DFT results

a-InGaZnO (In:Ga:Zn = 5:1:6), O atom (neighbours Ga at 1.86 Å (which has 3 O), Zn at 1.96 Å (4 O), Zn at 2.02 Å (5 O), Zn at 2.03 Å (5 O); 2.9 Å from the defect) at an O vacancy (charge 0; the missing O was bonded to 1 In, 1 Ga and 2 Zn; nearest metals Ga at 1.4 Å, Zn at 1.6 Å, Zn at 1.7 Å, In at 2.7 Å and Zn at 3.3 Å), 1 eV broadening, energy scale calibrated to ZnO's measured peak
functional: LAK with a full core hole on r2SCAN geometries
remark: not checked against measurements; a learned potential made the glass
peak cross-section of the O K-edge absorption (1st of 2 peaks): 1.23 Mb
peak cross-section of the O K-edge absorption (2nd of 2 peaks): 1.11 Mb

hexagonal AlCTi2 [P6_3/mmc, No. 194], hafnium at the titanium position
functional: optB86b-vdW on r2SCAN geometries
remark: not checked against measurements
solution energy (against bulk Hf and bulk Ti): 0.27 eV

the reaction SiBr* + H* → HBr* + Si* on Si/Ti-terminated C54-TiSi2(131) (axes a < b < c)
functional: rev-vdW-DF2
remark: not checked against measurements
reaction energy (each species adsorbed separately): 0.27 eV

zinc oxide, carbon at an interstitial site, charge +1, 1 unpaired electron, no free-carrier scattering, 1e20 defects/cm³
functional: PBEsol (partly with r2SCAN force constants) + T-matrix and Boltzmann transport
remark: the same calculation in r2SCAN missed its lab check on dopants that give free carriers; the defect's scattering is probably a little low; leaves out scattering by the defect's spin or reorientation; from a small supercell, whose images affect the defect strongly; rough, as an atom is too loosely held to be harmonic
lattice thermal conductivity at 300 K (perpendicular to c): 28.7 W/(m K)
lattice thermal conductivity at 300 K (along c): 31.1 W/(m K)